{"compound": "Rh2 Sc1 Zr1", "space_group": "Fm-3m, #225", "system": "(110) facet, 11.4 Å thick", "method": "DFT-r2SCAN", "D(E) averaged from about 0.2 eV below to about 0.2 eV above E_F [states/eV per atom]": 0.506}